Calculated properties

When Ba2PdAuP2 (space group P-6m2) is calculated with r²SCAN, the formation energy is -1.07 eV/atom.
When orthorhombic Br3InRb (space group Imm2, orthorhombic) is calculated with r²SCAN+rVV10 (remark: doubtful: it includes the strain energy of another functional's geometry), the formation energy is -1.54 eV/atom.
When tetragonal Bi2Cd4O (space group I4/mmm, tetragonal) is calculated with HSE, the formation energy is -0.15 eV/atom.
We ran rVV10 on trigonal As2ClFO6Ti (space group P3, trigonal) (remark: doubtful: it relaxed to a cell whose proportions differ from the given one's by over 8%) and found that its formation energy is -1.80 eV/atom.
We ran PET-OMat-S (machine-learned potential) on rhombohedral PbSe5Sn4 (space group R-3m, rhombohedral) and found that its formation energy is -0.47 eV/atom.
We ran r²SCAN+SOC on Zr2TiCu (space group P42/mmc) and found that its formation energy is 0.04 eV/atom.
We ran RPA@r²SCAN on T′-phase lanthanum copper oxide and found that its formation energy is -2.79 eV/atom.
We ran LAK on orthorhombic Al2BGaSb4 (space group Amm2, orthorhombic) (remark: doubtful: it includes the strain energy of another functional's geometry) and found that its formation energy is 0.03 eV/atom.
We ran PET-OMat-S (machine-learned potential) on tetragonal Ta2TiW5 (space group I4/mmm, tetragonal) and found that its formation energy is -0.05 eV/atom.
When rhombohedral Cd5SSe2Te2 (space group R3m, rhombohedral) is calculated with HSE, the formation energy is -0.50 eV/atom.
We ran rev-vdW-DF2 on Ca2Rh6GaSnGe2 (space group P-6m2) and found that its formation energy is -0.61 eV/atom.
We ran r²SCAN on tetragonal IrPtSn4 (space group P4/mmm, tetragonal) and found that its formation energy is -0.40 eV/atom.
We ran HSE on orthorhombic CoMo (space group Pmma, orthorhombic) and found that its formation energy is 0.48 eV/atom.
We ran DFT-LDA on tetragonal FeIrLaSi2 (space group I-4m2, tetragonal) (remark: doubtful: it includes the strain energy of another functional's geometry) and found that its formation energy is -0.88 eV/atom.
We ran HSE on tetragonal Ca2Hf2La4NO (space group I4/mmm, tetragonal) and found that its formation energy is -0.49 eV/atom.
We ran WC on cubic NZr4 (space group Pm-3m, cubic) and found that its formation energy is -0.81 eV/atom.